First-principles data

[DFT-HSE06] Co2NiPt3Cu6 (C2/m) (remark: doubtful: the run may have ended in a false, metastable or unconverged electronic or spin state): energy relative to the composition-weighted average of CoPtCu₂ and NiPtCu₂ in their R3̄m forms = -14.93 meV per atom